Simulation summary

compound & symmetry & system & theory & CBM effective mass [m₀] \\
\hline
alpha′-Ga2S3 & Cc & (001) biaxial strain, ε = +3.6% & DFT-PBEsol & 0.25 \\
Rb2NaNF6 & Fm-3m & on the lattice of Cs2NaNF6 & DFT-HSE06 & 1.42 \\
Al4SnSiS2 & I-4 & - & DFT-r2SCAN & 0.35 \\
CsNbO3 & R3m & - & DFT-r2SCAN & 1.61 \\